Calculations on CpH adsorbed on Hf/N-terminated HfN(100) with RPBE//rev-vdW-DF2 (remark: the same calculation in rev-vdW-DF2 missed its lab check; the program warned about an electronic state) yield an adsorption energy (negative if bound) of -0.63 eV and a formation energy (against CH4(g) and H2(g)) of 5.87 eV. Calculations on PCl3 adsorbed on bare NiSi(010), in the setting Pnma, whose b is the shortest axis (coverage 0.89 per nm², intact) with r²SCAN+rVV10 (remark: not checked against measurements; the thin slab distorts; the surface is metastable, as it has a lower form; at best metastable, as a reacted form is lower in r2SCAN+rVV10) yield an adsorption energy (negative if bound) of -2.41 eV. Calculations on SiCl4 adsorbed on Rh(211) with rev-vdW-DF2 (remark: this method missed its lab check) yield an adsorption energy (negative if bound) of -0.84 eV and a formation energy (against HCl(g), SiH4(g) and H2(g)) of -4.00 eV. With rev-vdW-DF2, we obtain for HCHO adsorbed on the Al/Co-terminated CoAl(110) surface (remark: this method missed its lab check) an adsorption energy (negative if bound) of -1.74 eV and a formation energy (against CH4(g), H2O(g) and H2(g)) of 0.60 eV. With r²SCAN+rVV10, we obtain for InCp adsorbed on hydroxylated bixbyite In2O3(111), with 3.4 bridging OH per nm² (coverage 0.56 per nm², intact) (remark: not checked against measurements) an adsorption energy (negative if bound) of -1.01 eV. With RPBE//rev-vdW-DF2, we obtain for HiPr-amd adsorbed on Co/Si-terminated CoSi2(110) (HiPr-amd: N,N'-diisopropylacetamidine) (remark: the same calculation in rev-vdW-DF2 missed its lab check) an adsorption energy (negative if bound) of 0.37 eV and a formation energy (against CH4(g), NH3(g) and H2(g)) of 8.62 eV. With RPBE//rev-vdW-DF2, we obtain for the SiI3N(CH3)2 adsorbate on (021)-oriented C49 TiSi2 terminated by its Si plane (lattice constants a < c < b) (remark: the same calculation in rev-vdW-DF2 missed its lab check; some starts fell apart, so it may be short-lived) an adsorption energy (negative if bound) of 0.58 eV and a formation energy (against CH4(g), NH3(g), SiH4(g), HI(g) and H2(g)) of 0.80 eV. Calculations on WCl6 on Si0.5Ge0.5(100)-(2×1):H, one H on every dimer atom (molecularly adsorbed at 0.82 per nm²) with rev-vdW-DF2//r²SCAN+rVV10 (remark: not checked against measurements; the gap nearly closes, so it's sensitive to the cell and method; one random arrangement of the alloy) yield an adsorption energy (negative if bound) of -0.66 eV. With rev-vdW-DF2, we obtain for Mg(EtCp)2 adsorbed on bare Cu(111) (molecularly adsorbed at 0.67 per nm²) (remark: the same calculation in r2SCAN+rVV10 missed its lab check; at best metastable, as a reacted form is lower in r2SCAN+rVV10) an adsorption energy (negative if bound) of -0.94 eV. With rev-vdW-DF2//r²SCAN+rVV10, we obtain for MoCl5 adsorbed on amorphous Si3N4 with 4.3 NH2 and 4.3 NH per nm² (molecularly adsorbed at 0.86 per nm²) (remark: not checked against measurements; one small patch, and a learned potential made the glass; the surface is metastable, as it has a lower form) an adsorption energy (negative if bound) of -1.46 eV. Calculations on adsorbed H2O on β-Ga2O3(010) after fluorination to 2.9 terminal plus 8.7 bridging F per nm² (molecularly adsorbed at 0.73 per nm²) with r²SCAN+rVV10 (remark: not checked against measurements; the surface is metastable, as it has a lower form) yield an adsorption energy (negative if bound) of -1.72 eV. Calculations on BH2OC(CH3)(CHC(CH3)(O)) on Mo(110) with r²SCAN+rVV10//rev-vdW-DF2 (remark: the same calculation in rev-vdW-DF2 missed its lab check) yield an adsorption energy (negative if bound) of -3.85 eV and a formation energy (against BH3(g), H2O(g), CH4(g) and H2(g)) of 0.40 eV. Calculations on atomic F adsorbed on fluorinated wurtzite ZnO(10-10), with 11.9 F per nm² (coverage of 0.75 × 10¹⁴ cm⁻²) with RPBE-D3//r²SCAN+rVV10 (remark: not checked against measurements; the gap nearly closes, so it's sensitive to the cell and method; the surface is metastable, as it has a lower form; a bond of the surface opens) yield an adsorption energy (negative if bound) of -2.08 eV and an adsorption energy (against half a free F2 molecule) of -1.10 eV. Calculations on Ta(NtBu)(NEt2)3 adsorbed on hydroxylated anatase TiO2(001), with 4.7 terminal OH per nm² (molecularly adsorbed at 0.39 per nm²) with r²SCAN+rVV10 (remark: not checked against measurements; the real surface's reconstruction is left out; at best metastable, as a reacted form is lower in r2SCAN+rVV10) yield an adsorption energy (negative if bound) of -1.41 eV. With RPBE//rev-vdW-DF2, we obtain for SiCl4 adsorbed on the Si/Ti-terminated Ti5Si3(0001) surface (remark: the same calculation in rev-vdW-DF2 missed its lab check; its magnetic state may differ from rev-vdW-DF2's; the program warned about an electronic state; some starts fell apart, so it may be short-lived) an adsorption energy (negative if bound) of -0.93 eV and a formation energy (against HCl(g), SiH4(g) and H2(g)) of -3.68 eV. Calculations on iPrOH adsorbed on bare monoclinic ZrO2(-111) (coverage 0.75 per nm², intact) with HSE06-D3//r²SCAN+rVV10 yield an adsorption energy (negative if bound) of -1.57 eV.